Calculated properties

When the etch step (*Si)SiBr3 + Br(g) → *Si• + SiBr4(g) (Br• breaking the last Si-Si back bond; once the site has reacted with 2 HBr) on Si(111), with one H on each top Si atom (1.15 nm² cell) is calculated with HSE06-D3(BJ)//r²SCAN+rVV10 with a ωB97M-V cluster correction (remark: not checked against measurements; without the halogen atom's spin-orbit coupling), the adsorption energy before reaction (negative if bound) is -0.20 eV.
We ran r²SCAN+rVV10 on the reaction O-SiHCl2* + NH3 → O-SiCl2(NH2)* + H2 (co-reactant's ligand exchange; following O-H* + SiHCl3 → O-SiHCl2* + HCl; the grafted Si is bonded to one O of the surface) on hydroxylated α-cristobalite SiO2(101) (single silanols, 4.9 OH/nm²) (A_cell = 1.63 nm²) (remark: not checked against measurements) and found that its reactant adsorption energy (negative if bound) is -0.75 eV, its reaction energy with reactants and products at infinite separation is -0.76 eV, its ΔE_rxn (separated reactants → separated products, best site found) is -0.90 eV, its ΔE (separated reactants → adsorbed products, before desorption) is -0.85 eV and its energy required to desorb the gaseous product is 0.09 eV.
We ran rev-vdW-DF2//r²SCAN+rVV10 on the reaction O-H* + Ti(NMe2)4 → O-Ti(NMe2)3* + HNMe2 (first ligand exchange) on hydroxylated cubic bixbyite In2O3(111) with 3.4 bridging OH groups per nm² (in-plane supercell area 1.78 nm²) (remark: not checked against measurements) and found that its adsorption energy before reaction (negative if bound) is -1.13 eV and its reaction energy ΔE, separated reactants → separated products, at the most favorable site found is -1.66 eV.
When the reaction O-Ti(OEt)3* + H2O → O-Ti(OH)(OEt)2* + EtOH (co-reactant's ligand exchange; following O-H* + Ti(OEt)4 → O-Ti(OEt)3* + EtOH; the grafted Ti is bonded to one O and one OH of the surface) on hydroxylated anatase TiO2(001), with 4.7 terminal OH per nm² (1.28 nm² cell) is calculated with r²SCAN+rVV10 (remark: not checked against measurements), the adsorption energy before reaction (negative if bound) is -0.66 eV, the energy of the separated products relative to the separated reactants is 0.26 eV, the reaction energy ΔE, separated reactants → adsorbed products (before desorption) is -0.55 eV and the ΔE_des of the gaseous product is 0.81 eV.
We ran RPBE//r²SCAN+rVV10 on the etch step *HfF + HF(g) → *HfF-F + H (on 1 O), where F is shared with Hf (HF splitting its H-F bond; once the site has reacted with 1 HF) on adsorbate-free amorphous HfO2 (1.19 nm² slab cell) (remark: not checked against measurements; one patch of a glass that a learned potential made) and found that its adsorption energy before reaction (negative if bound) is -0.17 eV and its ΔE_rxn (separated reactants → product) is 0.28 eV.
We ran r²SCAN+rVV10 on the ligand transfer F* + SiHCl(CH3)2 → Cl* + SiHF(CH3)2, which hands Cl to a top Ca atom (originally bonded to 7 F) on CaF2 (111) surface (1.52 nm² slab cell) (remark: not checked against measurements) and found that its adsorption energy before reaction (negative if bound) is -0.42 eV, its ΔE (separated reactants → separated products) is -0.58 eV, its reaction energy before product desorption, relative to the separated reactants is -1.04 eV and its energy change on desorption of the gaseous product is 0.46 eV.
When the etch step (*Ge)(*Si)(*SiH)GeH + HF(g) → (*Si)(*SiH)GeHF + *GeH (HF breaking the Ge-Ge back bond) on Si0.5Ge0.5(100)-(2×1), with one H on each dimer atom (at the Ge that starts bonded to H at 1.54, Si at 2.40, Si at 2.46 and Ge at 2.44 Å, whose 2.44 Å bond breaks, 1.22 nm² cell) is calculated with HSE06-D3(BJ)//r²SCAN+rVV10 with a ωB97M-V cluster correction (remark: not checked against measurements; one random arrangement of the alloy), the reactant adsorption energy (negative if bound) is -0.18 eV and the ΔE (separated reactants → product) is 0.49 eV.
We ran r²SCAN+rVV10 on the etch step CHF3(g) → CHF2 (on 1 O) + F (on 1 Ga), with the surface's O-Ga parted (CHF3 breaking its C-F bond) on bare amorphous InGaZnO4 (1.16 nm² cell) (remark: not checked against measurements; one patch of a glass that a learned potential made) and found that its adsorption energy before reaction (negative if bound) is -0.75 eV and its ΔE_rxn (separated reactants → product) is -1.98 eV.
We ran rev-vdW-DF2//r²SCAN+rVV10 on the reaction Si2H6(g) → Si2H5* + H* (dissociative adsorption; Si2H5 goes to the Ge atom and H to the B atom) at the two atoms of one dimer (bare Ge and bare B) on 2×1 reconstruction of the clean Ge(001) surface (in-plane supercell area 2.56 nm²) (remark: not checked against measurements) and found that its adsorption energy before reaction (negative if bound) is -0.41 eV and its E(product, best site found) − E(separated reactants) is -1.62 eV.
When the reaction O-H* + Sb(OEt)3 → O-Sb(OEt)2* + EtOH (first ligand exchange) on hydroxyl-covered α-Al2O3(0001) surface bearing 15.3 bridging OH groups nm⁻² (in-plane supercell area 1.37 nm²) is calculated with HSE06-D3(BJ)//r²SCAN+rVV10 (remark: not checked against measurements), the adsorption energy before reaction (negative if bound) is -1.43 eV, the energy of the separated products relative to the separated reactants is -0.82 eV, the reaction energy ΔE, separated reactants → separated products, at the most favorable site found is -1.22 eV, the reaction energy ΔE, separated reactants → adsorbed products (before desorption) is -0.73 eV and the ΔE_des of the gaseous product is -0.09 eV.
We ran HSE06-D3(BJ)//r²SCAN+rVV10 with a ωB97M-V cluster correction on the etch step (*Ge)SiH2Cl + HF(g) → *GeH + SiH2ClF(g) (HF breaking the last Si-Ge back bond) on H-terminated Ge(111) (one H per surface Ge atom) (A_cell = 1.25 nm²) (remark: not checked against measurements) and found that its reactant adsorption energy (negative if bound) is -0.20 eV, its ΔE_rxn with reactants and products at infinite separation is -0.89 eV, its energy of the adsorbed products relative to the separated reactants is -1.15 eV and its E_des of the gaseous product is 0.26 eV.
When the ligand transfer F* + Hacac → acac* + HF, which hands acac to a top Al atom (originally bonded to 5 F) on 5-fold site of α-AlF3(01-12) (1.92 nm² slab cell) is calculated with rev-vdW-DF2//r²SCAN+rVV10 (remark: not checked against measurements), the adsorption energy before reaction (negative if bound) is -2.08 eV and the ΔE (separated reactants → separated products) is -1.03 eV.
When the ligand transfer F* + SiF2Cl2 → Cl* + SiF3Cl, which hands Cl to a top La atom (originally bonded to 9 F) on LaF3 (0001) surface (1.33 nm² slab cell) is calculated with RPBE//r²SCAN+rVV10 (remark: not checked against measurements), the adsorption energy before reaction (negative if bound) is 0.42 eV.
When the reaction Ta-N-H* + Ti(NMe2)4 → Ta-N-Ti(NMe2)3* + HNMe2 (next cycle's ligand exchange; following N-H* + TaCl5 → N-TaCl4* + HCl and then N-TaCl4* + NH3 → N-TaCl3(NH2)* + HCl and then N-TaCl3(NH2)* + NH3 → N-TaCl2(NH2)2* + HCl and then N-TaCl2(NH2)2* + NH3 → N-TaCl(NH2)3* + HCl and then N-TaCl(NH2)3* + NH3 → N-Ta(NH2)4* + HCl; the grafted Ta is bonded to one NH of the surface) on (0001)-oriented beta-Si3N4 with surface concentrations of 6.0 NH2/nm2 and 6.0 NH/nm2 (A_cell = 1.50 nm²) is calculated with HSE06-D3(BJ)//r²SCAN+rVV10 with a ωB97M-V cluster correction (remark: not checked against measurements), the reactant adsorption energy (negative if bound) is -0.84 eV.
We ran rev-vdW-DF2//r²SCAN+rVV10 on the reaction Te(C2H5)2(g) → TeC2H5* + C2H5* (dissociative adsorption; TeC2H5 goes to the As atom and C2H5 to the Al atom) at two bonded surface atoms (bare Al and bare As) on pristine AlAs(110) (A_cell = 1.36 nm²) (remark: not checked against measurements) and found that its reactant adsorption energy (negative if bound) is -1.46 eV and its product energy relative to the isolated reactants is -1.56 eV.
We ran HSE06-D3(BJ)//r²SCAN+rVV10 on the ligand transfer F* + SiBr4 → Br* + SiFBr3, which hands Br to a top In atom (originally bonded to 6 F) on InF3(01-12) (1.17 nm² cell) (remark: not checked against measurements) and found that its adsorption energy before reaction (negative if bound) is -0.55 eV, its ΔE (separated reactants → separated products) is -1.07 eV, its reaction energy before product desorption, relative to the separated reactants is -1.36 eV and its energy change on desorption of the gaseous product is 0.29 eV.